Calculated properties

According to PBEsol, the band of the symmetric N-H stretch of weakly hydrogen-bonded NH2 bonded to Si (the higher in wavenumber of 2 such; 2 modes per cell) at the reacting site before the step N-H* + Hf(NEtMe)4 → N-Hf(NEtMe)3* + HNEtMe on α-cristobalite SiO₂(101) at a coverage of 4.9 NH₂ nm⁻² (slab model with a cell area of 1.6 nm²) (remark: such values missed their lab check in r2SCAN+rVV10; one of several forms of this termination) has an intensity-weighted mean harmonic frequency of 3284 1/cm.
According to PBEsol at r2SCAN's lattice, the Si–Sr complex (Si_Hf–Sr_Hf) in monoclinic hafnium oxide (charge -2, C1 symmetry, local vibrational mode: the 3rd highest of 3) (remark: its lab check passed, but had no case like this; may lie within the host's longitudinal optical band) has a harmonic frequency of 813 1/cm.
According to PBEsol, the band of the C-H stretch of CH3 bonded to O (one mode per cell) at the reacting site after the step O-H* + Hf(OMe)4 → O-Hf(OMe)3* + MeOH on hydroxyl-terminated α-Al₂O₃(0001) (15.3 μ-OH/nm²) (slab model with a cell area of 1.4 nm²) (remark: such values missed their lab check in r2SCAN+rVV10; the product may have lower forms) has a harmonic vibrational frequency of 2915 1/cm.
At the RPBE at r2SCAN's lattice level, the C–Si complex (C_Si–Si_C) in 4H-silicon carbide (4H polytype, charge 0, Cs symmetry, local vibrational mode: the highest of 4) (remark: may lie within the host's longitudinal optical band) shows a harmonic frequency of 959 1/cm.
At the r2SCAN+rVV10 level, the band of the bend of SiH bonded to C and two Si (mixed with the C-Si stretch of SiH3 bonded to C; skeletal bend at C bonded to four Si; the higher in wavenumber of 2 such; one mode per cell) at the reacting site after the step SiH4(g) → SiH3* + H* (at the two atoms of one dimer (bare Si and bare C)) on clean Si(001)-(2×1) surface (slab model with a cell area of 2.4 nm²) (remark: the structure has an imaginary mode, so may not be a minimum; the product may have lower forms) shows a harmonic vibrational frequency of 791 1/cm.
At the PBEsol at r2SCAN's lattice level, the vacancy–H complex (V_O–Hᵢ) in ordered Hf₀.₅Zr₀.₅O₂ (Pc, No. 7) (polar orthorhombic phase, Hf and Zr in alternate (001) planes, charge +1, at a 3-fold site of O, C1 symmetry, local vibrational mode: the 2nd highest of 3) (remark: the H fills the vacancy; the structure may be metastable in r2SCAN) shows a harmonic frequency of 939 1/cm.
According to PBEsol, the band of the wag of GeH2 bonded to two Ge (mixed with the twist of GeH2 bonded to two Ge; 2 modes per cell) at the reacting site before the step H* + H* → H2(g) (with both atoms from the first of two neighbouring top atoms that aren't dimerised (GeH-H and GeH-H); each site atom also has an outer H) on Ge(001)-(2×1):H surface (slab model with a cell area of 2.6 nm²) has an intensity-weighted mean harmonic frequency of 560 1/cm.
According to HSE06 at r2SCAN's lattice, the B–B complex (B_Mg–B_Mg) in MgO (magnesium oxide) (charge 0, C2 symmetry, local vibrational mode: the 2nd highest of 6, shared by the defect's B and B) (remark: its lab check passed, but had no case like this; the structure may be metastable in r2SCAN) has a harmonic frequency of 910 1/cm.
According to r2SCAN+rVV10, the band of the Si-N stretch of NH2 bonded to Si (mixed with the motion of the slab's own bonds; 3 modes per cell) at the reacting site after the step N-H* + MoF6 → N-MoF5* + HF on β-Si3N4(0001) with 6.0 NH2 and 6.0 NH per nm² (1.5 nm² cell) (remark: such values missed their lab check in r2SCAN+rVV10; the product may have lower forms) has an intensity-weighted mean harmonic frequency of 860 1/cm and a harmonic band position after H → D exchange of 819 1/cm.
According to r2SCAN+rVV10, the band of the rock of CH3 bonded to Al and Si (mixed with the rock of CH3 bonded to Si; skeletal bend at Al bonded to four N; one mode per cell) at the reacting site after the step SiMe3(NMe2) → SiMe3* + NMe2* on bare AlN(10-10) (slab model with a cell area of 0.9 nm²) (remark: the product may have lower forms) has a harmonic vibrational frequency of 657 1/cm.
According to ωB97X-D3(BJ), gaseous SiH(SH)⁺ (doublet, cation of: hydrido(sulfanyl)silicon) has a harmonic normal-mode frequency no. 1 of 6 counted from the lowest of 490 1/cm, a harmonic normal-mode frequency no. 2 of 6 counted from the lowest of 567 1/cm, a harmonic normal-mode frequency no. 3 of 6 counted from the lowest of 638 1/cm, a harmonic normal-mode frequency no. 4 of 6 counted from the lowest of 847 1/cm, a harmonic normal-mode frequency no. 5 of 6 counted from the lowest of 2209 1/cm and a harmonic normal-mode frequency no. 6 of 6 counted from the lowest of 2692 1/cm.
At the rev-vdW-DF2 level, the band of the antisymmetric O-H stretch of hydrogen-bonded OH2 bonded to Zn (4 modes per cell) on OH-covered wurtzite ZnO(101̄0) with 3.0 terminal OH nm⁻², 3.0 bridging OH nm⁻² and 3.0 H₂O nm⁻² (slab model with a cell area of 1.3 nm²) (remark: such values missed their lab check in r2SCAN+rVV10) shows an intensity-weighted mean harmonic frequency of 2795 1/cm.